First-principles data

Within DFT (r2SCAN), ZrTa5Ru6 in P2/m is found to have a resistivity times mean free path along worst axis of 17.8 ×10⁻¹⁶ Ω m².
TaRh4Pt7 in P-1 was studied in DFT (r2SCAN), where its resistivity times mean free path along worst axis equals 10.8 ×10⁻¹⁶ Ω m².
La4PdSn in P21/m was studied in DFT (r2SCAN), where its resistivity times mean free path along worst axis equals 33.4 ×10⁻¹⁶ Ω m².
La6AsSe3S2 in C2/m was studied in r²SCAN+rVV10, where its resistivity times mean free path along worst axis equals 28.4 ×10⁻¹⁶ Ω m².
YMg4Ru in Cmmm was studied in DFT (r2SCAN), where its resistivity times mean free path along worst axis equals 29.8 ×10⁻¹⁶ Ω m².
Within DFT (r2SCAN), HfPd in Cmcm is found to have a resistivity times mean free path along worst axis of 18.7 ×10⁻¹⁶ Ω m².
Ni3Cu4Zn in C2/m was studied in DFT (r2SCAN), where its resistivity times mean free path along worst axis equals 15.0 ×10⁻¹⁶ Ω m².
Within DFT (r2SCAN), MnRuRh4 in P4/mmm is found to have a resistivity times mean free path along worst axis of 29.1 ×10⁻¹⁶ Ω m².
Zr2RhPt in Amm2 was studied in DFT (r2SCAN), where its resistivity times mean free path along worst axis equals 14.8 ×10⁻¹⁶ Ω m².
SrRhGa3 in I4mm was studied in DFT (r2SCAN), where its resistivity times mean free path along worst axis equals 16.7 ×10⁻¹⁶ Ω m².
YRh3Si2 in Imma was studied in DFT (r2SCAN), where its resistivity times mean free path along worst axis equals 62.2 ×10⁻¹⁶ Ω m².
Sr2Pt3AgGa4 in P-4m2 was studied in DFT (r2SCAN), where its resistivity times mean free path along worst axis equals 30.6 ×10⁻¹⁶ Ω m².
Mg3Ni in Pnma was studied in DFT (r2SCAN), where its resistivity times mean free path along worst axis equals 17.0 ×10⁻¹⁶ Ω m².
Within DFT (r2SCAN), Pd3Cu2In2 in C2/m is found to have a resistivity times mean free path along worst axis of 11.3 ×10⁻¹⁶ Ω m².
SrAuZnSn2 in I-4m2 was studied in DFT (r2SCAN), where its resistivity times mean free path along worst axis equals 27.4 ×10⁻¹⁶ Ω m².
La7YCo3 in P3m1 was studied in DFT (r2SCAN), where its resistivity times mean free path along worst axis equals 34.6 ×10⁻¹⁶ Ω m² and its spin polarisation of current equals -15 %.
Zr8Pd3Ag in P4/mmm was studied in DFT (r2SCAN), where its resistivity times mean free path along worst axis equals 28.6 ×10⁻¹⁶ Ω m².
La2Ir2Ge2C in C2/m was studied in DFT (r2SCAN), where its resistivity times mean free path along worst axis equals 27.8 ×10⁻¹⁶ Ω m².
Within DFT (r2SCAN), La2PdSi3 in P6/mmm is found to have a resistivity times mean free path along worst axis of 23.0 ×10⁻¹⁶ Ω m².
HfNi2B2 in I4/mmm was studied in DFT (r2SCAN), where its resistivity times mean free path along worst axis equals 14.5 ×10⁻¹⁶ Ω m².
Within DFT (r2SCAN), LaIrAs in P63/mmc is found to have a resistivity times mean free path along worst axis of 17.2 ×10⁻¹⁶ Ω m².
NiZnGe in I4/mmm was studied in DFT (r2SCAN), where its resistivity times mean free path along worst axis equals 12.3 ×10⁻¹⁶ Ω m².
PbNbS2 in P63/mmc was studied in DFT (r2SCAN), where its resistivity times mean free path along worst axis equals 53.5 ×10⁻¹⁶ Ω m².
SmTl in P4/mmm was studied in DFT (r2SCAN), where its resistivity times mean free path along worst axis equals 28.4 ×10⁻¹⁶ Ω m².
Within DFT (r2SCAN), SrRh3 in R-3m is found to have a resistivity times mean free path along worst axis of 31.6 ×10⁻¹⁶ Ω m².
Within DFT (r2SCAN), Sc2Co5GeB2 in P4/mbm is found to have a resistivity times mean free path along worst axis of 42.7 ×10⁻¹⁶ Ω m² and a spin polarisation of current of 96 %.
Within DFT (r2SCAN), ScZr2Ni3Al3 in Amm2 is found to have a resistivity times mean free path along worst axis of 36.9 ×10⁻¹⁶ Ω m².
MgZn2Ga in Cmcm was studied in DFT (r2SCAN), where its resistivity times mean free path along worst axis equals 22.5 ×10⁻¹⁶ Ω m².
Within DFT (r2SCAN), Cu6Zn5 in Immm is found to have a resistivity times mean free path along worst axis of 10.6 ×10⁻¹⁶ Ω m².
Within DFT (r2SCAN), Hf4Ni3P8 in P-4m2 is found to have a resistivity times mean free path along worst axis of 80.4 ×10⁻¹⁶ Ω m².
Sc2CoCuC in P4/mmm was studied in DFT (r2SCAN), where its resistivity times mean free path along worst axis equals 27.1 ×10⁻¹⁶ Ω m².
Within DFT (r2SCAN), LaNiAgSn2 in P4/nmm is found to have a resistivity times mean free path along worst axis of 28.5 ×10⁻¹⁶ Ω m².